- RuS₂ (ruthenium disulphide) (Pnnm), (001) facet, 19.8 Å film: PBE ionization potential 4.95 eV
- 3R-CuLaO₂(112̄0) surface, 3.9 Å film: r2SCAN ionization potential 4.20 eV
- PbSnO₂ (lead tin oxide) (P4mm), sheet, 1 layer: LDA (remark: doubtful) ionization potential 4.77 eV
- YScInN₃ (yttrium scandium indium nitride), (010) film, about 7 Å thick (on the ordered crystal's own axes), with Ga for the outermost Y: r2SCAN ionization potential 4.78 eV
- ordered Si₀.₅Ge₀.₅(010) surface (Amm2), 13.9 Å film, hydrogen-capped: LDA ionization potential 4.52 eV
- KYF4, (11-20) film, about 8 Å thick (on the ordered crystal's own axes): r2SCAN ionization potential 7.99 eV
- ordered Mg₀.₅Zn₀.₅O(112̄0) surface (R3̄m), 6.0 Å film: PBEsol ionization potential 4.91 eV
- ordered In₀.₅Ga₀.₅S₀.₅Se₀.₅ (R3m), sheet, 2 layers: PBE+D3(BJ) (remark: doubtful) ionization potential 5.30 eV